Calculated properties

VO2 (vanadium dioxide) (space group Fm-3m) was studied in r2SCAN+SOC, where its magnetic moment equals 0.33 μB per atom.
Ba1 Na2 S3 Se1 Si1 (space group P1) was studied in SG4, where its average electron effective mass equals 0.48 mₑ.
Within PBEsol+DMFT, B2 Co2 La1 O3 Y2 (space group I4/mmm) ((001) plane strained biaxially by +1%) is found to have a maximum PM-phase persistent d-shell moment of 0.064 μB, a maximum equal-time d-shell moment of 1.343 μB and a quasiparticle mass renormalization of 1.108.
Pt8 Rh1 (space group I4/mmm) was studied in MACE-MPA-0 (machine-learned potential), where its shear modulus (VRH average) equals 59.50 GPa, its Hill-averaged Young's modulus equals 165.3 GPa, its elastic tensor component C11 equals 340.9 GPa, its elastic tensor component C12 equals 183.0 GPa, its elastic tensor component C13 equals 220.1 GPa and its elastic tensor component C33 equals 299.9 GPa.
W2MoSiC4 (space group P3m1) (-2% biaxial strain in the (0001) plane) was studied in DFT-HSE06, where its average DOS within approximately ±0.4 eV of the Fermi level equals 0.368 states/eV per atom.
La4 P2 Se1 V1 (space group P2/m) was studied in DFT-r2SCAN (remark: not the ground state), where its magnetic moment equals 0.53 μB per atom.
Within DFT-r2SCAN, Pb3 S4 Sn1 (space group Cmmm) (at 3 gigapascals) is found to have a mean atomic volume of 24.9 Å³/atom.
Within HSE03, In2 Mg1 Se2 Te2 (space group C2) is found to have an average electron effective mass of 0.18 mₑ.